| formula | symmetry | system | theory | remark | result |
|---|---|---|---|---|---|
| hexagonal lanthanum oxide | P-3m1 | Ti incorporated on the La sublattice, net spin 1 μB at charge 0 and 0 μB at charge -1, in a metastable form at charge -1 | r2SCAN | such values missed their lab check | Franck–Condon energy EFC in final charge state 0, from the ground-state geometry of initial charge state -1 0.90 eV; Huang–Rhys factor S for relaxation in charge state 0 from the geometry of charge state -1 26; 1D effective phonon energy ħΩ, charge 0, 0/-1 CCD 29 meV; 1D effective phonon energy ħΩ, charge -1, 0/-1 CCD 24 meV |
| amorphous In-Ga-Zn-O (In:Ga:Zn = 2:1:3) | - | Zn atom (bonded to 4 O; 2.71 Å from the defect) at an O vacancy holding two H (charge +2; as one H on metal and a hydroxyl; the missing O was bonded to 3 In and 1 Zn; nearest metals In at 2.1 Å, In at 2.1 Å, Zn at 2.5 Å, In at 2.6 Å and Zn at 3.2 Å) | LAK on r2SCAN geometries | such values missed their lab check; a learned potential made the glass | electric quadrupole interaction constant C_Q(⁶⁷Zn) 27.3 MHz |
| the gas-phase dissociative electron attachment e⁻ + BCl2(Me-amd) → BCl(Me-amd)⁻ + Cl | - | Me-amd: N,N'-dimethylacetamidinato | CCSD(T)//ωB97X-D3(BJ) | not checked against measurements | thermochemical reaction threshold ΔE(0 K) 3.87 eV |
| Ge(110) surface with all other surface sites capped by H | - | reaction F* + H* → HF(g) (recombinative desorption) at two top atoms that face each other across a trough (Ge-F and Ge-H), 1.36 nm² cell | r2SCAN+rVV10 | this method missed its lab check on barriers; no saddle was found | activation barrier 2.09 eV |
| amorphous In-Ga oxide (In:Ga = 1:2) | - | O atom (neighbours Ga at 1.78 Å (which has 4 O), In at 1.97 Å (4 O); 2.92 Å from the defect) at an O vacancy (charge 0; the missing O was bonded to 2 In and 1 Ga; nearest metals In at 1.8 Å, Ga at 1.8 Å, In at 2.5 Å, Ga at 3.6 Å and Ga at 3.6 Å) | LAK with a full core hole on r2SCAN geometries | such values missed their lab check; a learned potential made the glass | O K-edge NEXAFS onset shift referenced to the same atom without the defect -0.48 eV; O K-edge absorption centroid shift relative to the same atom without the defect 0.25 eV |
| α-cristobalite SiO2(101) surface with 4.9 single silanol groups per nm² | - | band of the antisymmetric Hf-Cl stretch of Cl bonded to Hf (one mode per cell) at the reacting site before the step O-HfCl3* + MeOH → O-HfCl2(OMe)* + HCl (earlier: HfCl4 binds at O-H and loses Cl as HCl), 1.6 nm² cell | PBEsol | - | average length of the stretching bonds 2.369 Å |
| C in place of Si at the coincident-lattice interface between the Si-terminated (111) face of NiSi2 and the N-terminated (111) face of TiN | - | substituting for Si 1.7 Å from the interface plane, one solute atom per 0.88 nm², matched at 7:12 surface cells, rotated by 10.9°, TiN strained by -2.8% and -2.8% | r2SCAN | not checked against measurements; an idealized interface, with no sites tried inside the TiN; the solute relaxes over 1 Å off that site | segregation energy from its most stable form, off the lattice sites beside an empty Si site, in bulk NiSi2 (negative if bound) -1.07 eV |
| gas-phase ligand exchange SiH3N(CH3)2 + Si(CH3)3(N(CH3)2) → SiH2(N(CH3)2)2 + SiH(CH3)3 | - | - | ωB97X-D3(BJ) | - | Δ‡S at 298 K and 1 bar (singlet PES, referenced to separated reactants) -223.6 J/(mol K); change in zero-point energy on going from the free reactants to the singlet transition state 11.6 kJ mol⁻¹ |
| diffusion of the pair of substitutional Mn and a vacancy on Ru sites in bulk CsCl-type RuAl | - | - | r2SCAN | not checked against measurements | migration energy 2.31 eV |
| zinc-blende indium phosphide | - | Si incorporated on the In sublattice neighboring the P vacancy, in its lowest form at each charge | DD-r2SCAN | - | lowest principal value of the force dipole tensor at defect charge q = 0 (positive when it dilates the crystal) -20.5 eV; middle principal value of the elastic dipole tensor Pij at q = 0 (positive = expands the crystal) -13.2 eV; largest principal value of the elastic dipole tensor in charge state 0 (positive for lattice expansion) -1.6 eV |
| additional rhodium atom in the amorphous ZrSiO4 matrix | - | charge 0, mean over cells | r2SCAN | not checked against measurements; a learned potential made the glass | Em (10 Å, from lowest-energy site) 1.40 eV |
| hydroxylated wurtzite ZnO(0001), with 5.6 bridging OH per nm² | - | ordered monolayer of the aminosilane C22H49NSi (O-H* + R-SiMe2(NMe2) → O-SiMe2R* + HNMe2, R = octadecyl), 2.22 molecules per nm², 2 per cell | rev-vdW-DF2 | this kind of calculation missed its lab check; the polar slab has an unscreened field; such tilts were far too large | average tail tilt angle from the surface normal 65 deg |